Within r2SCAN, YAg2In in P63/mmc, #194 is found to have a formation energy of -0.37 eV per atom.
Within r2SCAN+rVV10, Y8NiTe4Se3 in R-3m, #166 is found to have a unscreened plasma energy of free electrons of 1.92 eV, a lowest plasmon of 15.95 eV, a sunlight absorbed by an opaque piece of 60 %, a daylight through a 10 nm film of 63 %, a width of hyperbolic range of 0.00 eV and a mean interband ε2 from 800 to 2500 nm of 20.
RbTlUBr6 in P-31c, #163 was studied in r2SCAN+U, where its field gradient Vzz (Rb) equals 1.09 ×10²¹ V/m², its field gradient's asymmetry (Rb) equals 0.00, its quadrupole coupling size (Rb) equals 3.51 MHz, its highest NQR line (Rb) equals 1.75 MHz, its field gradient Vzz (Tl) equals 4.38 ×10²¹ V/m² and its field gradient's asymmetry (Tl) equals 0.00.
Within r2SCAN, Y2MgIr4Ge3 in P-4m2, #115 is found to have an interband ε2 (3 eV) of 13 and an interband ε2 (5 eV) of 6.8.
Within r2SCAN+rVV10, Ba2HgThS5 in Cmc21 is found to have a volume of 27.3 Å³ per atom.
CaFe2CmO6 in P-1, #2 was studied in r2SCAN+U, where its mean Bader basin volume (Ca) equals 11.5 Å³, its mean Bader basin volume (Fe) equals 7.0 Å³, its mean Bader basin volume (Cm) equals 15.8 Å³ and its mean Bader basin volume (O) equals 12.0 Å³.
Within r2SCAN, Ga7Sn in Fm-3m, #225 is found to have an interband ε2 (3 eV) of 5.3 and an interband ε2 (5 eV) of 1.0.
Within HSE06, Cs4PaU3S12 in Im-3m is found to have a computed band gap of 1.60 eV.